crystal & system & method & remark & Gibbs energy of the product complex relative to the separated reactants (25 °C) [kJ/mol] \\
\hline
aqueous Si(GeH3)(OH)2-GeH3 + HF2⁻ reaction (Si–Ge cleavage, SiGe cluster model) & 1 M etchant, 2 more waters treated explicitly, associative channel & ωB97M-V/C-PCM//B3LYP-D4 & this method missed its lab check & -90.7 \\
aqueous cleavage of the Si-O bond of Si-OH at a corner of the cube Si8O12, whose other corners bear H (a cluster model of SiO2) by water & extra explicit H2O: 3, medium: pure water, mechanism: associative & r²SCAN-D4/SMD//B3LYP-D4 & this method missed its lab check & 12.4 \\
aqueous Ge–Si hydrolysis (cluster: Ge(OH)3-SiH3, model for: SiGe, reagent: H2O, assisting species: NH3) & 1 M etchant, 3 more waters treated explicitly, associative channel & PBE0-D3(BJ)/SMD//B3LYP-D4 & this method missed its lab check & 20.0 \\
aqueous cleavage of the Sn-O bond of Sn(OH)3-OZn(OH)(H2O)2 (a cluster model of an oxide of In, Ga, Zn or Sn, such as IGZO or ITO) by H2O2 (keeping its O-O bond) & 1 M etchant, 3 more waters treated explicitly, bond from the metal to the incoming group forms first & ωB97M-V/SMD//B3LYP-D4 & this method missed its lab check; includes the metal's uptake of water; the metal may hold too few waters; forms with a further bridge, which can be much lower, were left out & -74.8 \\
acetic acid-induced W–O scission in WO2(OH)-OWO2OH (a cluster mimicking WO3) in aqueous medium & 1 M etchant, 3 more waters treated explicitly, bond from the metal to the incoming group forms first & ωB97M-V/C-PCM//B3LYP-D4 & this method missed its lab check; includes the metal's uptake of water; the metal may hold too few waters; forms with a further bridge, which can be much lower, were left out & -59.5 \\
wet-etch cleavage of the Si–P bond of Si(OH)3–PH2 (Si:P cluster model) by HF2⁻(aq) & 1 M etchant, 3 more waters treated explicitly, associative channel & ωB97M-V/C-PCM//B3LYP-D4 & this method missed its lab check & -85.0 \\
the aqueous cleavage of the Sn-O bond of Sn(OH)3-OSn(OH)3 (a cluster model of SnO2) by HF2⁻ with NH4⁺ & 3 further explicit waters, etchant at 1 mol/L, its parts already together, a path on which the metal first binds the new group & PBE0-D3(BJ)/SMD//B3LYP-D4 & this method missed its lab check; includes the metal's uptake of water; the metal may hold too few waters; forms with a further bridge, which can be much lower, were left out & -102.2 \\
HF2⁻ attack with Si–N bond breaking at the Si(NH2)2-NH site of a Si(NH2)2NH(SiH2NH)3 ring cluster representing silicon nitride in aqueous medium & 1 M etchant, 3 more waters treated explicitly, associative channel & r²SCAN-D4/SMD//B3LYP-D4 & this method missed its lab check & -63.1 \\
aqueous cleavage of the Si-C bond of SiF3-CH2SiH3 (a cluster model of SiC or SiCO) by water (helped by ethylenediamine) & 1 M etchant, 3 more waters treated explicitly, associative channel & PBE0-D3(BJ)/SMD//B3LYP-D4 & this method missed its lab check & -108.0 \\
reaction Ge(OH)3-GeH3 + NH2O⁻ (Ge-Ge cleavage, aqueous, Ge cluster model) & 1 M etchant, 3 more waters treated explicitly, associative channel & LC-ωPBE-D3(BJ)/SMD//B3LYP-D4 & this method missed its lab check & -16.8 \\
aqueous-phase scission of the Si-N linkage of the cluster SiH(OH)2-NHSiH3 (model for Si3N4) by HO2⁻, keeping the anion's O-O bond unbroken & 1 M etchant, 3 more waters treated explicitly, associative channel & ωB97M-V/SMD//B3LYP-D4 & this method missed its lab check & -26.7 \\
aqueous cleavage of the Si-As bond of SiF3-AsH2 (a cluster model of arsenic-doped silicon) by HF & 1 M etchant, 3 more waters treated explicitly, associative channel & PBE0-D3(BJ)/SMD//B3LYP-D4 & this method missed its lab check; a structure keeps a stray imaginary mode & -57.0 \\